{"formula": "MgZnO₂ (Pmc21) with 6.25% of the Mg sites occupied by W (1.3×10²¹ cm⁻³)", "case": "chemically ordered alloy, neutral supercell dopants, host r2SCAN lattice constants, m site symmetry, SOC neglected", "xc": "HSE06 on r²SCAN geometries", "remark": "not checked against measurements; another form is close in energy, and other methods may prefer it", "calculated W d in-gap level position (majority spin, mean) relative to the valence band maximum [eV]": 2.79, "calculated bottom of the majority-spin tungsten d band inside the band gap above the valence-band edge [eV]": 2.63, "calculated upper edge of the majority-spin W d in-gap level relative to the VBM [eV]": 2.94, "filling of the majority-spin W d level in the gap [%]": 100, "share on W of the majority-spin W d level in the gap [%]": 66}